Simulation summary

Compound; Symmetry; System; Theory; Remark; Result
Rh(CO)₄(ads) on CO-precovered Rh(111) with a CO areal density of 6.0 × 10^14 cm⁻²; -; slab area 1.01 × 10⁻¹⁴ cm² per cell; r2SCAN+rVV10//rev-vdW-DF2; "the same calculation in rev-vdW-DF2 missed its lab check on clean surfaces; a ligand is bound by another atom than usual; the layer rearranges into a higher form than its reference, and a lower one may exist; the slab's lower magnetic state isn't used"; "formation energy referenced to solid Rh and gas-phase CH₄, H₂O and H₂ 5.69 eV; change in adsorbate binding energy from the clean surface (positive = weakened, negative = strengthened) 0.55 eV"
BeO; P6₃mc; cleavage on the (0001) plane, wurtzite, cleaved between planes 1.65 Å apart, Be-terminated on one face and O-terminated on the other; PBEsol on rescaled r2SCAN geometries; "not checked against measurements; may depend on the slab's thickness"; "relaxed work of separation W_sep in the 1×1 surface cell (both surfaces combined) 8.59 J/m²; unrelaxed work of separation (both surfaces combined) 9.32 J/m²"
Ni₂Si; Pnma; Nb at the Si position; r²SCAN; not checked against measurements; solution energy of Nb relative to bulk Nb and bulk Si 1.86 eV
monoclinic HfO2; P21/c; Lu on Hf's site next to Sc on Hf's site, in its lowest form at each charge; DD-r2SCAN; "the pair may not be bound; not checked against measurements"; "V_rel (q = -2, EF = VBM) 7.8 Å^3; ΔV_rel (q = -2, EF = EC) 5.3 Å^3; ∂E^f/∂ε_biax, (001) plane, tensile ε > 0, q = -2, EF = VBM -163 meV/%; strain sensitivity of the charged-state formation energy at the VBM, q = -2, uniaxial tensile stress along [100], signed per unit tensile strain -126 meV/%"
aqueous Si–N cleavage of the Si(NH₂)(OH)₂-NH₂ cluster model of SiN_x with water as the reactant and NH₃ as the promoter; -; associative attack at 1 molar etchant, with 3 more water molecules included explicitly; ωB97M-V/C-PCM//B3LYP-D4; "this method missed its lab check; the change with temperature is unreliable; ωB97M-V's Si-N barriers are far below those from measured etch rates"; per-bond log10 TST rate (rate in s⁻¹) for 1 M etchant at T = 80 °C 2.8
the gas-phase reaction ZrCpCl3 → ZrCl3 + Cp; -; -; a collision-limit estimate on r2SCAN-D4//PBE0-D3(BJ); not checked against measurements; "upper bound on log10(k∞/s⁻¹) at 200 °C -23.9; upper bound on log10(k∞/s⁻¹) at 300 °C -16.4; upper bound on log10(k∞/s⁻¹) at 400 °C -11.1"
boron at the coincidence-lattice interface between Ru(0001) and the N-terminated (0001̄) face of wurtzite-structure AlN; -; Γ = 1/0.76 atoms/nm², 4:3 interface supercell, twisted by 30°, AlN lattice strained 0.5% and 0.5%; r²SCAN; "not checked against measurements; an idealized interface, with no sites tried inside the AlN; includes a transfer of charge that parted faces wouldn't have"; EFS^seg, bulk Ru interstitial site to AlN fracture surface (negative if bound) -4.24 eV
WC; P-6m2; Cl trapped at a vacancy of C; r²SCAN; "not checked against measurements; the small cell strains the interstitial, raising its energy"; "log₁₀(N_vac/N_host) for a trapped Cl fraction of 0.5 at T = 100 °C -105.4; log₁₀(N_vac/N_host) for a trapped Cl fraction of 0.5 at T = 400 °C -58.2; log₁₀(N_vac/N_host) for a trapped Cl fraction of 0.5 at T = 800 °C -36.2"